formula, space group, system, theory, remark, result
Ca2NiWO6, P21/c, "Mn substituting for Ni, 1 in 4", DFT-r2SCAN, doubtful, calculated widest gap near the Fermi level 0.859 eV
monoclinic MgZrTiO5, Cm, "neutral oxygen vacancy (site 5 of 10), 48-atom host supercell", HSE12, -, calculated widest gap near the Fermi level 3.460 eV; calculated gap between filled and empty levels 1.743 eV